Calculated properties

We ran PBEsol on Cd2SSe (space group P-4m2) (remark: without LO-TO splitting) and found that its highest phonon wavenumber at q = 0 (without LO–TO splitting) is 251 cm⁻¹.
We ran PET-MAD-S 1.6 (machine-learned potential) on Ag3In3PbSb (space group Pm) and found that its lowest q = 0 optical phonon frequency ν_opt (minus sign if imaginary) is 28.12 cm⁻¹.
When As3Ga2AlN6 (space group Cm) is calculated with PBEsol, the mean distance d_avg of the 4 nearest atoms from the As site is 2.190 angstrom.
We ran PET-OMat-S (machine-learned potential) on FeCo2Pt (space group Pmm2) (+1.6% uniaxial strain along [010]) and found that its elastic strain energy is 2.571 meV atom⁻¹ and its uniaxial stress σ (positive in tension) is 4.091 GPa.